Computed values

Formula  Symmetry  Functional  Hyperbolic bandwidth [eV]  C*  Lightness L*  a* (redness/greenness)  b* (yellowness/blueness)  Minimum ħω_p over polarizations [eV]
Sc$_2$NiPd  Fm-3m  r2SCAN  0.00  13  70  6  12  6.53